Crystal	Symmetry	Case	Method	Remark	Result
O solute at the Σ7(21-30)[0001] STGB in hcp Ru	-	substituting on the most compressed Ru site, one solute atom per 0.61 nm²	r2SCAN	this method missed its lab check; the solute relaxes over 1 Å off that site	segregation energy from an interstitial site in bulk Ru (negative if bound) -1.57 eV
an O vacancy in amorphous InGaZnO4 of low density (4.75 g/cm³)	-	-	HSE06	a learned potential made the glass; not checked against measurements	standard deviation over sites of the lowest single-hop barrier (charge +2, the vacancy moves) 0.35 eV
bare W(110)	-	reaction [S]* + Hf(OtBu)4 → OtBu* + [S]Hf(OtBu)3* (Hf(OtBu)4 = tetrakis(tert-butoxo)hafnium) at a full inhibitor layer of butanethiol (bound by BuSH → C4H9* + S* + ½ H2; 2.7 per nm²), 1.48 nm² cell	rev-vdW-DF2//r²SCAN+rVV10	not checked against measurements	transition-state energy (relative to the separated reactants) 2.15 eV; activation barrier (from the adsorbed state) 2.95 eV; reaction energy (from the separated reactants to the adsorbed products) 1.68 eV; reaction energy (from the separated reactants to the separated products) 4.81 eV
amorphous In-Zn mixed oxide with a molar In-to-Zn ratio of 1:3	-	O atom (bonded to 4 Zn; 3.83 Å from the defect) at an O vacancy (charge 0; the missing O was bonded to 1 In and 3 Zn; nearest metals In at 1.7 Å, Zn at 1.8 Å, Zn at 1.9 Å, Zn at 2.3 Å and Zn at 3.4 Å)	LAK on r²SCAN geometries	such values missed their lab check; a learned potential made the glass	quadrupole coupling C_Q of ¹⁷O 3.36 MHz
an O vacancy in amorphous Ga-Zn oxide (Ga:Zn = 1:1)	-	162-atom sample no. 8	HISS + transition-state theory with r²SCAN prefactors	a learned potential made the glass; not checked against measurements	log10 of the defect's diffusivity in cm²/s (at 100 °C, Fermi level at the conduction band minimum, with trapping at charge 0) -36.8; log10 of the defect's diffusivity in cm²/s (at 200 °C, Fermi level at the conduction band minimum, with trapping at charge 0) -28.9; log10 of the defect's diffusivity in cm²/s (at 300 °C, Fermi level at the conduction band minimum, with trapping at charge 0) -23.7; log10 of the defect's diffusivity in cm²/s (at 400 °C, Fermi level at the conduction band minimum, with trapping at charge 0) -20.1
4H-silicon carbide	No. 186	Be_C center, on the quasi-cubic site of C, net spin 2 μB at charge +2 and 3 μB at charge +1, in a metastable form at charge +2	r²SCAN + one-dimensional multiphonon theory with HSE06 coupling	it has rearranged away from the named sites; one charge is never the lowest (negative U); one vibration describes it poorly; the carrier changes its orbital on the way; such values missed their lab check badly, and real capture can be far faster	direct multiphonon capture cross-section at 300 K (hole capture at charge +1) 1.9e-21 cm²
NiSi-on-NiSi(111) ALD (thermal, Ni/Si-terminated starting surface, CpNiNO → SiH3N(CH3)2)	-	doses: 10 Pa for 2 s then 100 Pa for 10 s, with 5 s purges	a mean-field microkinetic model on rev-vdW-DF2 (worse than guessing on published processes)	this model missed its lab check; the model has no sink for the precursor's carbon, so any that stays limits growth; saturation is unsure, as dense layers rebuild the surface; no growth of NiSi, with solid Si3N4 favoured; that may be false, as this functional puts deposition too far uphill	net Ni growth per cycle (100 °C) 0.00 atoms/nm²; net Si growth per cycle (100 °C) 0.00 atoms/nm²
reaction Mo(CO)(PH3)(g) → Mo(CO)(g) + PH3(g)	-	-	B2GP-PLYP-D3(BJ)//ωB97X-D3(BJ)	not checked against measurements; a ground state's spin is unsure; the neutral has a lower form	bond dissociation energy at 0 K 1.51 eV